{"compound": "Cs2AgAu", "space_group": "Fm-3m", "method": "r2SCAN+rVV10", "ΔEf [eV atom⁻¹]": -0.09}
{"compound": "TmCuAl", "space_group": "Cmcm", "method": "r2SCAN meta-GGA", "ΔEf [eV atom⁻¹]": -0.44}
{"compound": "ilmenite-type CuVO3", "space_group": "R-3", "method": "r2SCAN meta-GGA", "ΔEf [eV atom⁻¹]": -1.92}
{"compound": "Ca2PdAu", "space_group": "Fm-3m", "method": "r2SCAN meta-GGA", "ΔEf [eV atom⁻¹]": -0.75}
{"compound": "K2CuNbSe4", "space_group": "Fddd", "method": "r2SCANh", "ΔEf [eV atom⁻¹]": -1.14}
{"compound": "LiNiF4", "space_group": "C2", "method": "r2SCAN+U", "ΔEf [eV atom⁻¹]": -2.31}
{"compound": "Cs2LiScI6", "space_group": "P-3m1", "method": "r2SCAN+rVV10", "ΔEf [eV atom⁻¹]": -1.61}
{"compound": "CsOH·2H2O", "space_group": "P4mm", "method": "r2SCAN+rVV10", "ΔEf [eV atom⁻¹]": -1.26}
{"compound": "Y3Zr7Si8", "space_group": "P1", "method": "r2SCAN meta-GGA", "ΔEf [eV atom⁻¹]": -0.94}
{"compound": "Ag2CuMnO4", "space_group": "C2/m", "method": "GGA-PBE", "ΔEf [eV atom⁻¹]": -0.83}
{"compound": "lanthanum titanium trioxide", "space_group": "R-3c", "method": "GGA-PBE", "ΔEf [eV atom⁻¹]": -3.19}
{"compound": "Na2SrTa2O7", "space_group": "I4/mmm", "method": "r2SCANh", "ΔEf [eV atom⁻¹]": -2.96}
{"compound": "W5FeB4", "space_group": "P4/m", "method": "GGA-PBE", "ΔEf [eV atom⁻¹]": -0.33}
{"compound": "Cu2SnCl6", "space_group": "R-3", "method": "HSE06 hybrid DFT", "ΔEf [eV atom⁻¹]": -0.85}
{"compound": "Ca2Co3Fe2O10", "space_group": "P1", "method": "r2SCAN meta-GGA", "ΔEf [eV atom⁻¹]": -1.86}
{"compound": "Hf3N3SeCl", "space_group": "R-3m", "method": "r2SCAN+rVV10", "ΔEf [eV atom⁻¹]": -2.03}
{"compound": "Co2VO4", "space_group": "Fd-3m", "method": "r2SCAN+rVV10", "ΔEf [eV atom⁻¹]": -1.81}
{"compound": "cesium dicyanamide", "space_group": "P-62m", "method": "r2SCAN meta-GGA", "ΔEf [eV atom⁻¹]": -0.23}
{"compound": "KZnAs", "space_group": "P63/mmc", "method": "optB86b-vdW", "ΔEf [eV atom⁻¹]": -0.51}
{"compound": "Na2GeTeO6", "space_group": "P-31c", "method": "GGA-PBE", "ΔEf [eV atom⁻¹]": -1.50}
{"compound": "vanadia", "space_group": "P21/m", "measured": "V2O5 (Pmmn): formation enthalpy = -1558 kJ/mol (298 K)", "method": "r2SCAN+rVV10", "ΔEf [eV atom⁻¹]": -2.48}
{"compound": "Y2FeTe4", "space_group": "R-3m", "method": "r2SCAN meta-GGA", "ΔEf [eV atom⁻¹]": -1.07}
{"compound": "Li2NiMn2TiO8", "space_group": "C2/m", "method": "r2SCAN+U", "ΔEf [eV atom⁻¹]": -2.22}
{"compound": "Föppl-structure lithium peroxide", "measured": "formation enthalpy = -151.7 kcal/mol for Li2O2, or -1.645 eV/atom (298 K)", "method": "GGA-PBE", "ΔEf [eV atom⁻¹]": -1.41}
{"compound": "strontium gallium tantalate", "space_group": "I4/m", "method": "r2SCAN+rVV10", "ΔEf [eV atom⁻¹]": -3.12}
{"compound": "NaCoGeO4", "space_group": "Imma", "method": "r2SCAN meta-GGA", "ΔEf [eV atom⁻¹]": -1.65}
{"compound": "Ba2NiCoO5", "space_group": "I41md", "method": "r2SCAN meta-GGA", "ΔEf [eV atom⁻¹]": -1.90}
{"compound": "BaNi2Ge2", "space_group": "I4/mmm", "method": "r2SCAN meta-GGA", "ΔEf [eV atom⁻¹]": -0.49}
{"compound": "Zr7Ti", "space_group": "P-6m2", "method": "r2SCAN meta-GGA", "ΔEf [eV atom⁻¹]": 0.04}
{"compound": "NaB2F7", "space_group": "P21", "system": "nonmagnetic calculation", "method": "GGA-PBE", "ΔEf [eV atom⁻¹]": -2.89}
{"compound": "In6TeO12", "space_group": "R-3", "method": "r2SCAN meta-GGA", "ΔEf [eV atom⁻¹]": -1.72}
{"compound": "Mo3Ru3H4", "space_group": "P3m1", "method": "r2SCAN meta-GGA", "ΔEf [eV atom⁻¹]": -0.03}